{"compound": "w-BAs", "method": "HSE06 hybrid DFT", "calculated least direct gap [eV]": 3.00, "calculated band gap with spin-orbit coupling [eV]": 1.69, "density [g/cm³]": 5.25, "energy above competing phases [meV/atom]": 24, "observed": "BAs (F-43m): smallest direct gap 4.12 eV (298 K, ellipsometry), band gap 1.8 eV (approximate value); BAs (zincblende, F-43m): density 5.22 g/cm³ (300 K)"}
{"compound": "LiHgZn3InS6", "space_group": "P1", "method": "r2SCAN meta-GGA", "calculated band gap [eV]": 1.98}
{"compound": "GeSi8", "space_group": "I41/amd", "method": "r2SCAN meta-GGA", "density [g/cm³]": 2.69, "energy above competing phases [meV/atom]": 3, "cohesive energy [eV/atom]": 4.58}
{"compound": "Li6UZr2N6", "space_group": "P-31m", "method": "HSE06 hybrid DFT", "calculated least direct gap [eV]": 0.38}
{"compound": "(CO2)(TeF6)", "space_group": "P2/m", "system": "(011) face", "method": "r2SCAN+rVV10", "surface energy [J/m²]": 0.11}
{"compound": "BiScS3", "space_group": "Pnma", "method": "r2SCAN+rVV10", "bulk modulus [GPa]": 75}
{"compound": "Fe14Cu3Al10Si", "space_group": "Pmm2", "method": "r2SCAN meta-GGA", "volume [Å³ per atom]": 12.5}
{"compound": "RbAcS2", "space_group": "R-3m", "method": "HSE06 hybrid DFT", "calculated least direct gap [eV]": 3.87, "calculated band gap with spin-orbit coupling [eV]": 3.66}
{"compound": "CdI2-type RhTe2", "method": "r2SCAN+rVV10", "density [g/cm³]": 8.26, "energy above competing phases [meV/atom]": 38, "cohesive energy [eV/atom]": 4.05, "states at Fermi level [per eV per atom]": 0.53, "observed": "density 8.26 g/cm³ (X-ray density)"}
{"compound": "FeGa3O6 (100)", "space_group": "P21/m", "system": "slab: large", "method": "the study of adsorption in HSE06+D4 (starting from r2SCAN's structures)", "adsorption energy of OOH by HSE06+D4 [eV]": 4.32, "adsorption energy of H2O by HSE06+D4 [eV]": -0.66, "adsorption energy of OOH less that of H2O by HSE06+D4 [eV]": 4.99}
{"compound": "BaYS2 (10-17)", "space_group": "R-3m", "method": "r2SCAN meta-GGA", "surface energy [J/m²]": 0.71}
{"compound": "ThMnB2 (100)", "space_group": "Pnma", "method": "r2SCAN meta-GGA", "surface energy [J/m²]": 1.58}